According to LDA, a neutral aluminum antisite on the nickel site (Al_Ni) in ScNi2Al3 intermetallic (P6_3/mmc) (48-atom cell, chemical potentials of the pure elements) (remark: doubtful: it includes the strain energy of another functional's geometry) has a defect formation energy of 0.84 eV. According to PET-OMAD-S (machine-learned potential), a neutral ruthenium antisite on the tantalum site (Ru_Ta) in LaTa2Ru3 intermetallic (P4/mmm) (24-atom cell, chemical potentials of the pure elements) has a defect formation energy of 2.29 eV. According to r2SCAN, a neutral interstitial helium atom (He_i) in Zn3Ga3Al intermetallic (R-3) (28-atom cell, chemical potentials of the pure elements) has a defect formation energy of 1.89 eV. At the HSE06 level, a neutral silicon monovacancy (V_Si) in RuPd5GeSi2 (Amm2) (36-atom cell, chemical potentials of the pure elements) (remark: doubtful: it includes the strain energy of another functional's geometry) shows a defect formation energy of 3.02 eV.